Within DFT-LDA, the (11-20) facet of rhombohedral Al5As3Sb2 (R3m) (6.2 Å thick film) is found to have a calculated bandgap of 0.2 eV.